| compound | symmetry | system | theory | remark | result |
|---|---|---|---|---|---|
| MoPd2Ge3 | #26 | (110) face, 10.0 Å thin film | PET-OMat-S (machine-learned potential) | - | γ_surf 1.24 J m⁻² |
| Ba7Tl13ZnS14 | R3 | - | LDA+U | - | max. atomic spin moment ms 0.091 Bohr magnetons |
| LuSeO3Cl | #62 | (010) face, 10.2 Å thin film | HSE06 | - | ionisation energy 8.28 eV |
| TiV2C2 | #71 | (010) face, 4.0 Å thin film | MS-PBEl | - | mean density of states in a window of roughly ±0.2 eV centred on EF 0.737 states/eV per atom |
| MgCd2STe2 | #8 | (010) face, 11.0 Å thin film | r2SCAN+D3(BJ)-ATM | - | calculated minimum direct band gap 2.289 eV |
| BaHfAu2Ga2 | #187 | - | r²SCAN | - | formation energy per atom -0.67 eV atom⁻¹ |
| Sr3Au4Cu2 | #12 | (001) face, 8.4 Å thin film | HSE12s | - | calculated bandgap energy 0.00 eV |
| PdPtF8 | #44 | - | LDA | doubtful: it relaxed to a cell whose proportions differ from the given one's by over 8% | mean atomic volume 11.7 Å³/atom |
| Zr2V3Pt | P63/mmc | - | r2SCAN+SOC | - | mean density of states in a window of roughly ±0.4 eV centred on EF 0.915 states/eV per atom |
| NbWMo2C2 | #4 | neutral interstitial hydrogen atom (H_i), 24-atom supercell, referenced to the pure elements | SOGGA | doubtful: it includes the strain energy of another functional's geometry | ΔEf -0.20 eV |
| Ba6Mg6As5PH6 | #157 | - | PBEsol | - | formation energy per atom -0.85 eV atom⁻¹ |
| Mg3Zn3Se4O2 | R32 | - | PBEsol+D3(BJ) | - | mean atomic volume 18.8 Å³/atom |
| calcium pyrotantalate | #12 | molybdenum-for-tantalum substitution (Mo_Ta), 1 out of 6 | M08-HX | - | calculated ε(lowest unoccupied) − ε(highest occupied) 5.781 eV; net magnetic moment of the simulation cell (spin only) 1 Bohr magnetons; max. atomic spin moment ms 0.860 Bohr magnetons |
| Sr2PdIn2 | #12 | (010) face, 8.8 Å thin film | HSE06 | - | WF 3.13 eV |
| V4AlS8 | #216 | - | PBEsol | - | mean density of states in a window of roughly ±0.4 eV centred on EF 0.635 states/eV per atom |
| BaTa2O6 | P-31m | (10-11) surface, 10.7 Å film | AM05 | doubtful: it includes the strain energy of another functional's geometry | γ_surf 0.66 J m⁻² |